Calculated properties

Compound & Symmetry & Functional & Formation energy [eV/atom] \\
\hline
SbAlI₆ & C2/m & r²SCAN+D3(BJ) & -0.83 \\